First-principles data

[r²SCAN] tetragonal Ni4 Y1 Zn2 (112) in No. 139: r2SCAN molecular adsorption energy of NH₃ = -1.03 eV
[r²SCAN] kyawthuite (BiSbO4) in C2/c: ρ = 8.31 g/cm³, energy relative to the most stable decomposition products = -73 meV atom⁻¹, cohesive energy (E_coh) = 4.21 eV atom⁻¹
[HSE06] triclinic Gd1 Hg10 Li1 S8 Se4 in No. 1: calculated band gap Eg = 1.05 eV
[r²SCAN] orthorhombic As1 Sc3 Te1 in No. 62: magnetic moment = 0.00 Bohr magnetons per atom